Simulation summary

[r²SCAN] orthorhombic titanium dioxide (space group Pbca, orthorhombic): bulk modulus = 206 GPa; vs experiment: TiO2 (phase not stated): bulk modulus 214 GPa (adiabatic)
[r²SCAN+rVV10] tetragonal PbCd14Te16 (space group P-42m, tetragonal): bulk modulus = 37 GPa
[r²SCAN+rVV10] orthorhombic WSb2O8 (space group Cmcm, orthorhombic): bulk modulus = 163 GPa
[r²SCAN] tetragonal Sc2Ti2O5Se2 (space group I4/mmm, tetragonal): bulk modulus = 46 GPa